Computed values

low-density amorphous InGaZnO4 (4.75 g/cm³), O atom (bonded to 2 Ga and 1 Zn; 3.04 Å from the defect) at an O vacancy (charge 0; the missing O was bonded to 2 In and 1 Ga; nearest metals In at 1.5 Å, Ga at 1.9 Å, Zn at 3.0 Å, In at 3.1 Å and Ga at 3.4 Å) | r²SCAN (remark: such values missed their lab check; a learned potential made the glass; includes a lasting rearrangement of the glass; the sign means little, as η is near 1) | ¹⁷O quadrupole coupling constant (C_Q) 5.39 MHz | electric field gradient asymmetry parameter 0.99